1. HfZr3Mo2Si4 (Amm2): HSE12 calculated band gap 0.00 eV